r²SCAN gives a neutral chromium vacancy defect in A15 Cr3Ir (Cr-rich) a ΔEf of 2.2 eV. r2SCAN+rVV10 predicts that a neutral Sb vacancy in In3GaSb4 (P-43m) (Sb-rich) has a ΔEf of 2.6 eV. r²SCAN gives a neutral chromium vacancy defect in Cr1 Si2 Zr1 (No. 55) (site 8i at 0.08 0.75 0.25, Cr-rich) a ΔEf of 1.7 eV. r²SCAN gives a neutral oxygen vacancy defect in La2 O7 Sr1 W1 (No. 14) (site 4e at 0.24 0.16 0.74, O-rich) a ΔEf of 5.7 eV. r²SCAN gives a neutral La vacancy in LaCu2In (Fm-3m) (La-rich) a ΔEf of 0.9 eV. r²SCAN predicts that a neutral N vacancy in Mg3BN3 (P63/mmc) (site 2c at 1/3 2/3 0.25, N-rich) has a ΔEf of 3.9 eV. r²SCAN gives a neutral barium vacancy defect in nine-layer rhombohedral barium ruthenate (site 6c at 0 0 0.22, Ba-rich) a ΔEf of 6.4 eV. r2SCAN+rVV10 gives a neutral hydrogen vacancy defect in C8H8CdN6S2 (No. 14) (site 4e at 0.28 0.02 0.84, H-rich) a ΔEf of 2.5 eV. r²SCAN gives a neutral rhodium vacancy defect in Ga8 Rh3 Y3 (No. 71) (site 2d at 0.5 0 0.5, Rh-rich) a ΔEf of 1.7 eV. r²SCAN predicts that a neutral gadolinium vacancy defect in Ga1 Gd3 O6 (No. 36) (site 8b at 0.19 0.39 0.05, Gd-rich) has a ΔEf of 12.9 eV. r²SCAN gives a neutral strontium vacancy defect in O10 Si3 Sr1 Y2 (No. 2) (Sr-rich) a ΔEf of 11.1 eV. r²SCAN gives a neutral aluminum vacancy defect in monoclinic aluminum niobate (Al-rich) a ΔEf of 12.5 eV. r²SCAN gives a neutral iron vacancy defect in L12 Fe3Ga (Fe-rich) a ΔEf of 1.7 eV. r²SCAN gives a neutral calcium vacancy defect in Ca1 La5 N6 (No. 12) (Ca-rich) a ΔEf of 5.1 eV. r²SCAN predicts that a neutral zirconium vacancy defect in Ag2 Zr1 (No. 139) (Zr-rich) (remark: Another defect let the crystal relax to a form that is 6 meV per atom lower, so the crystal may be unstable, though in a metal so small a gain may come from the sampling of k-points) has a ΔEf of 1.4 eV. r2SCAN+rVV10 gives a neutral zinc vacancy defect in Cd2 Hg2 Te5 Zn1 (No. 119) (Zn-rich) a ΔEf of 2.2 eV. r²SCAN gives a neutral S vacancy in Ag2CdSiSeS3 (Cm) (site 2a at 0.87 0 0.7, S-rich) a ΔEf of 2.3 eV. r²SCAN gives a neutral selenium vacancy defect in Ag1 Ga1 Se4 Zn2 (No. 121) (Se-rich) a ΔEf of 2.8 eV. r²SCAN predicts that a neutral titanium vacancy defect in Ruddlesden-Popper Ca3Ti2O7 (Ti-rich) has a ΔEf of 14.0 eV. r²SCAN predicts that a neutral rhodium vacancy defect in shandite-type Rh3In2S2 (Rh-rich) has a ΔEf of 1.7 eV. r²SCAN predicts that a neutral iridium vacancy defect in A15 Ti3Ir (Ir-rich) has a ΔEf of 5.1 eV. r²SCAN predicts that a neutral O vacancy in Gd3ONSe2 (C2/m) (O-rich) has a ΔEf of 6.5 eV. r²SCAN predicts that a neutral Ba vacancy in Ruddlesden-Popper Ba2ZrO4 (I4/mmm) (Ba-rich) has a ΔEf of 8.5 eV. r2SCAN+U predicts that a neutral O vacancy in V2WO6 (P42/mnm) (site 8j at 0.3 0.3 0.34, O-rich) has a ΔEf of 5.4 eV.